DFT results

* gaseous La(SiMe3)Cl2, name: dichloro(trimethylsilyl)lanthanum: ωB97M-V//ωB97X-D3(BJ) proportion of the orbital losing an electron on vertical ionization that is not described by the free atoms' occupied shells 5 %, RMS radius of the orbital vacated by vertical ionization 1.9 Å